formula; symmetry; system; theory; result
Pd13Pt2Au18; P1; close pair; DFT-HSE06; density of states within about 0.4 eV of the Fermi level 0.406 states/eV per atom
AlRu2Sc8; Cm; -; DFT-r2SCAN; density of states within about 0.4 eV of the Fermi level 0.752 states/eV per atom
gray tin (Sn); -; -; DFT-HSE06; density of states within about 0.4 eV of the Fermi level 0.030 states/eV per atom
InN2Ti3; P6_3/mmc; V_In (q = 0) defect, 48-site supercell; OFR2; density of states within about 0.4 eV of the Fermi level 0.570 states/eV per atom
Al6AsGa2N4Sb3; Cm; -; DFT-r2SCAN; density of states within about 0.4 eV of the Fermi level 0.228 states/eV per atom
full-Heusler AlCo2Mn; -; -; WC; "density of states within about 0.4 eV of the Fermi level 0.712 states/eV per atom; spin polarisation near the Fermi level 65.41 %; largest spin moment on one atom 2.531 μB"
TiTaSn4; I4/mcm; neutral Sn interstitial, 24-atom cell; r²SCAN+SOC; density of states within about 0.4 eV of the Fermi level 0.484 states/eV per atom
cubic perovskite BaNbO3; Pm-3m; Ti substituting for Nb, 12.5% Ti; r²SCAN+SOC; density of states within about 0.4 eV of the Fermi level 0.270 states/eV per atom